1. monoclinic Ba4P2O in #14: Slack's formula on r²SCAN's elastic constants κ_lat at 300 K from Slack's equation 1.9 W/(m·K)
2. RbCuO in I4/mmm: hybrid DFT (HSE06) calculated band gap 2.78 eV